When GaSc5N6 (Amm2) ((001) plane strained biaxially by -0.5%) is calculated with PBEsol, the volume per atom is 12.8 Å^3/atom. We ran PBE on Hf2WCrN2 (P4mm) and found that its calculated E_g is 0.00 eV. When PbZrO2Se (P4mm) ((100) plane strained biaxially by +2%) is calculated with LDA, the orientationally averaged effective hole mass (harmonic average) is 0.540 m0, the E_strain is 6.904 meV/atom and the mean in-plane stress σ_∥ (positive = tensile) is 3.002 GPa. We ran SevenNet-0 (machine-learned potential) on TiNbCo6 (P4/mmm) (+2% uniaxial deformation along [001]) and found that its volume per atom is 11.9 Å^3/atom. When TiSi3O8 (P3m1) ((10-10) plane strained biaxially by +1.5%) is calculated with PBEsol (remark: doubtful), the conduction-band effective mass is 4.78 m0. We ran r2SCAN on Hf2ZrNbO8 (P-4m2) (+1.5% uniaxial deformation along [110]) and found that its E_strain is 3.098 meV/atom and its stress along the uniaxial loading direction (positive for tension) is 6.266 GPa. When NaCuI2 (R-3m) is calculated with PBEsol, the volume per atom is 27.0 Å^3/atom. We ran WC on Zn2HfSnO6 (R3) (+1% uniaxial deformation along [11-20]) and found that its calculated direct band gap is 2.542 eV. When RbPbI2Br (P4/mmm) (at 1 GPa) is calculated with PBEsol, the min. optical phonon freq. at Γ (imag. as negative) is -30.87 cm-1. We ran LDA on K2PdC2 (P-3m1) and found that its min. optical phonon freq. at Γ (imag. as negative) is 55.87 cm-1. We ran PBE on CsCl-type MnZn (biaxially strained by -3.6% in the (001) plane, cell otherwise fixed) and found that its average nearest-neighbor distance is 2.558 Å, its shortest Zn–X distance (X in the first shell) is 2.558 Å and its longest center-to-vertex distance in the Zn coordination polyhedron is 2.558 Å. When TaIrCo2 (P4/mmm) is calculated with PBEsol, the density of electronic states g(E) within roughly 0.2 eV on either side of the Fermi level is 0.793 states/eV per atom, the average Fermi velocity is 3.166 10⁵ m/s, the G_VRH is 166.5 GPa, the Hill-averaged Young's modulus is 421.0 GPa, the C11 is 463.5 GPa and the C12 is 253.3 GPa.